DFT results

Formula	Space group	System	Theory	Remark	Isotropic HFCC of ²⁹Si [MHz]	Axial component b of the ²⁹Si hyperfine tensor (A∥ = a + 2b) [MHz]
3C-SiC	-	P atom occupying a Si lattice site next to a H interstitial, 3C polytype, charge +1, spin 1/2, about C3v symmetry, nucleus: Si with 4 C at 1.87 to 1.92 Å, 3.15 Å from the atom with the most spin, mean of 6 alike	PBEsol on HSE06 geometries	this charge is never the stable one; the isotropic part lacks core polarization	-5.52	-1.43
β-Si3N4	P6_3/m	C atom occupying a Si lattice site next to a Hf atom occupying a Si lattice site, charge +1, spin 1/2, about C1 symmetry, nucleus: Si with 4 N at 1.70 to 1.77 Å, 3.28 Å from the atom with the most spin	HSE06	the isotropic part lacks core polarization	4.74	-0.69
diamond cubic Si	Fd-3m	N on Si's site next to S on Si's site, charge 0, spin 1/2, about C3v symmetry, nucleus: Si with 4 Si at 2.35 to 2.36 Å, 3.84 Å from the atom with the most spin, mean of 3 alike	PBEsol on HSE06 geometries	the cell is far too small for this state; sensitive to the k-mesh; the isotropic part lacks core polarization	-11.6	-0.35
o-HfO2	Pca2_1	Si atom occupying a Hf lattice site next to a Si atom occupying a Hf lattice site, charge -1, spin 1/2, about C1 symmetry, nucleus: Si with 3 O at 1.65 to 1.69 Å, part of the defect and with the most spin	DD-PBE0 on HSE06 geometries	this charge is never the stable one; the electron may be partly the host's own; the isotropic part lacks core polarization	-1504	-59.8
GaAs	-	Si atom occupying a Ga lattice site next to a vacant Ga site, charge -1, spin 1/2, about C1 symmetry, nucleus: Si with 4 As at 2.35 to 2.41 Å, part of the defect, 4.67 Å from the atom with the most spin	PBEsol on HSE06 geometries	the isotropic part lacks core polarization	1.73	0.10
HfSiO4	I41/amd	F on O's site next to Y on Hf's site, charge +1, spin 1/2, about Cs symmetry, nucleus: Si with 4 O at 1.60 to 1.69 Å, 1.69 Å from the atom with the most spin	DD-PBE0 on HSE06 geometries	the isotropic part lacks core polarization	28.3	1.08
α-quartz SiO2	P3_221	Al atom occupying a Si lattice site next to a Zr atom occupying a Si lattice site, charge 0, spin 1/2, about C1 symmetry, nucleus: Si with 4 O at 1.60 to 1.62 Å, 3.46 Å from the atom with the most spin	r2SCAN on HSE06 geometries	HSE06, which gave the structure, may spread the hole too far; the isotropic part lacks core polarization	14.5	-0.70
Si2N2O	Cmc2_1	N-on-O antisite next to an O-on-N antisite, charge +1, spin 1/2, about C1 symmetry, nucleus: Si with 4 N at 1.70 to 1.72 Å, 1.7 Å from the atom with the most spin	r2SCAN on HSE06 geometries	the isotropic part lacks core polarization	30.6	-0.71
monoclinic ZrO2	P2_1/c	La atom occupying a Zr lattice site next to a Si atom occupying a Zr lattice site, charge 0, spin 1/2, about C1 symmetry, nucleus: Si with 4 O at 1.63 to 1.69 Å, part of the defect, 3.07 Å from the atom with the most spin	DD-PBE0 on HSE06 geometries	a lower, rearranged state exists; the isotropic part lacks core polarization	9.50	-0.42